Calculated properties

Crystal	System	Method	Remark	Shortest N–Ni interatomic distance involving the solute [Å]	Shortest N–Ru interatomic distance involving the solute [Å]	Shortest N–Al interatomic distance involving the solute [Å]	QTAIM charge of the N solute [e]	Volume of the Voronoi polyhedron around the N solute [Å³]
interstitial N at the NiAl(110)/Ru(0001) coincidence interface	minimum-energy site, one solute / 0.93 nm², 8:15 surface supercell match, θ = 30°, Ru strains -0.2% and -2.2%	r2SCAN	an idealized interface, with no sites tried inside the Ru	1.87	1.95	2.04	-1.48	8.2